Q: What does r2SCAN+rVV10 give for Pca2₁ ZrO2 with Y on 6.25% and Nb on 6.25% of the cation sites (film constrained in plane to the (001) net of the polar phase, biaxially strained by -2%, own lowest-energy orientation, alloy modeled by one Zr28Y2Nb2O64 SQS)?
A: The Bader charge of Y (average) is 2.25 e, the Bader charge of Zr (average) is 2.69 e, the Bader charge of Nb (average) is 2.88 e and the Bader charge of O (average) is -1.34 e.

Q: What does r2SCAN+rVV10 give for the tetragonal P42/nmc phase of Hf0.5Zr0.5O2 with Y (3.12% of cation sites) and Sc (3.12% of cation sites), charge-balanced by vacancies on 1.56% of the O sublattice (unstressed, disorder represented by a single Hf15Zr15YScO63 quasirandom cell)?
A: The Bader charge of Y (average) is 2.26 e, the Bader charge of Hf (average) is 2.74 e, the Bader charge of Zr (average) is 2.70 e, the Bader charge of Sc (average) is 2.12 e and the Bader charge of O (average) is -1.36 e.

Q: What does r2SCAN+rVV10 give for yttrium and tantalum co-doped Hf0.5Zr0.5O2, antipolar orthorhombic phase (Pbca), at 12.5% and 12.5% of cation sites, respectively (unstressed, disorder represented by a single Hf12Zr12Y4Ta4O64 quasirandom cell)?
A: The Bader charge of Y (average) is 2.24 e, the Bader charge of Hf (average) is 2.73 e, the Bader charge of Zr (average) is 2.69 e, the Bader charge of Ta (average) is 3.04 e and the Bader charge of O (average) is -1.35 e.

Task: estimate the r2SCAN+rVV10 result for Y-doped m-HfO2 (P21/c), 6.25 cat% Y, with 1.56% compensating O vacancies (film constrained in plane to the (001) net of the polar phase, biaxially strained by +2%, own lowest-energy orientation, alloy modeled by one Hf30Y2O63 SQS).
Answer: Bader charge of Y (average) 2.23 e, Bader charge of Hf (average) 2.72 e and Bader charge of O (average) -1.37 e

Task: estimate the r2SCAN+rVV10 result for polar orthorhombic (Pca21) Hf0.5Zr0.5O2 with Y on 6.25% of the cation sites and compensating vacancies on 1.56% of the O sites (stress-free, one quasi-random Hf15Zr15Y2O63 cell).
Answer: Bader charge of Y (average) 2.24 e, Bader charge of Hf (average) 2.73 e, Bader charge of Zr (average) 2.69 e and Bader charge of O (average) -1.36 e

Q: What does r2SCAN+rVV10 give for yttrium and molybdenum co-doped ZrO2, antipolar orthorhombic phase (Pbca), at 12.5% and 6.25% of cation sites, respectively (unstressed, disorder represented by a single Zr26Y4Mo2O64 quasirandom cell)?
A: The Bader charge of Y (average) is 2.25 e, the Bader charge of Zr (average) is 2.69 e, the Bader charge of Mo (average) is 2.84 e and the Bader charge of O (average) is -1.32 e.

Task: estimate the r2SCAN+rVV10 result for tetragonal (P42/nmc) Hf0.5Zr0.5O2 with Y on 9.38% of the cation sites and P on 9.38% of the cation sites (stress-free, one quasi-random Hf13Zr13Y3P3O64 cell) (remark: the tetragonal cell is distorted, and is tetragonal only on average).
Answer: Bader charge of Y (average) 2.27 e, Bader charge of Hf (average) 2.73 e, Bader charge of Zr (average) 2.69 e, Bader charge of P (average) 3.87 e and Bader charge of O (average) -1.39 e

Q: What does r2SCAN+rVV10 give for Y,Ce-codoped m-Hf0.5Zr0.5O2 (P21/c), 12.5% Y and 6.25% Ce per cation site, compensating V_O on 3.12% of O sites (unstressed, disorder represented by a single Hf13Zr13Y4Ce2O62 quasirandom cell) (remark: the monoclinic phase is strongly distorted)?
A: The Bader charge of Y (average) is 2.25 e, the Bader charge of Hf (average) is 2.71 e, the Bader charge of Zr (average) is 2.68 e, the Bader charge of Ce (average) is 2.40 e and the Bader charge of O (average) is -1.35 e.